Calculated properties

ωB97M-V//PBE0-D3(BJ) gives the gas-phase reaction [Be(OMe)2]2 → 2 Be(OMe)2 (remark: not checked against measurements) a Gibbs energy of reaction at 700 K and 1 bar of 74 kJ/mol.

ωB97M-V//PBE0-D3(BJ) gives the gas-phase reaction LaCp2(tBu) → LaCp2 + tBu (remark: not checked against measurements) a Gibbs energy of reaction at 700 K and 1 bar of 85 kJ/mol.